First-principles data

When the reaction CH₃CH₂OH* + O* → CH₃CH₂O* + OH* on the W(110) surface is calculated with RPBE//rev-vdW-DF2 (remark: a lower minimum lies just before the saddle), the activation barrier with respect to the separately adsorbed reactants is 0.47 eV.
When the reaction HBr* + O* → OH* + Br* on Mo(110) is calculated with rev-vdW-DF2 (remark: this method missed its lab check), the activation barrier with respect to the separately adsorbed reactants is 0.02 eV.
When the formation of CH₄* and Al* from Al(CH₃)* and H* on Cu(111) is calculated with r2SCAN+rVV10//rev-vdW-DF2 (remark: the same calculation in rev-vdW-DF2 missed its lab check), the activation barrier with respect to the separately adsorbed reactants is 1.96 eV.
When the reaction CH₃C(O)CHCHCHCH* + O* → CH₃C(O)CHCCHCH* + OH* on the Ir(111) surface is calculated with rev-vdW-DF2 (remark: this method missed its lab check), the activation barrier with respect to the separately adsorbed reactants is 1.43 eV.
We ran r2SCAN+rVV10//rev-vdW-DF2 on the reaction Me-amd* + O* → CH3NC(CH3)NCH2* + OH* on Ru(10-15) (Me-amd: N,N'-dimethylacetamidinate) (remark: the same calculation in rev-vdW-DF2 missed its lab check) and found that its activation barrier with respect to the separately adsorbed reactants is 1.64 eV.
We ran r2SCAN+rVV10//rev-vdW-DF2 on the reaction SiF* + H* → HF* + Si* on Ni/Si-terminated NiSi(111) (remark: the same calculation in rev-vdW-DF2 missed its lab check) and found that its activation barrier with respect to the separately adsorbed reactants is 2.41 eV.
We ran optB88-vdW//rev-vdW-DF2 on the reaction Al(C2H5)3* + TiCl4* → Al(C2H5)3Cl* + TiCl3* on Al-terminated γ-TiAl(110) (remark: the same calculation in rev-vdW-DF2 missed its lab check) and found that its activation barrier with respect to the separately adsorbed reactants is 0.98 eV.
We ran rev-vdW-DF2 on the reaction SiCl* + H* → HCl* + Si* on Rh(111) (remark: this method missed its lab check; only an estimate, as no saddle converged) and found that its activation barrier with respect to the separately adsorbed reactants is 1.63 eV.